DFT results

ScRh3Sn2 [P-3m1] was studied in r2SCAN, where its states at the Fermi level equals 0.63 per eV per atom.